Calculated properties

With r2SCAN, we obtain for an O vacancy with added 2 H near the interface of SiO2 on 4H-SiC(11-20) (0.6 Å into the amorphous SiO2 from interface 1) (remark: one site in one model; the passivant doesn't stay bonded at the defect; involves a charge that breaks a bond of the interface's own; not checked against measurements) a binding energy (positive if bound) relative to 2 separate atoms of interstitial H 2.1 Å into the amorphous SiO2 (Fermi level at mid-gap of 4H-SiC) of 1.05 eV and a binding energy (positive if bound) relative to 2 separate atoms of interstitial H 2.1 Å into the amorphous SiO2 (Fermi level at the CBM of 4H-SiC) of -0.84 eV.